First-principles data

At the DFT-r2SCAN level, a free-standing 0.62 nm thick (110) film of CoSi [P213] (12 atomic layers, both faces Si-terminated and cut 0.58 Å above the next Co/Si layer, with 3.7 H atoms/nm² adsorbed in an ordered layer on the top face) (remark: magnetic here, unlike the bulk, perhaps spuriously) shows a relaxed interlayer spacing d_1,2 (layers numbered from the top) of 0.587 angstrom, a relaxed interlayer spacing d_2,3 (layers numbered from the top) of 0.585 angstrom and a relaxed interlayer spacing d_3,4 (layers numbered from the top) of 0.235 angstrom.